First-principles data

According to DFT (r2SCAN), LiRu2O4 (space group Fd-3m) has a calculated energy gap of 0.4 eV.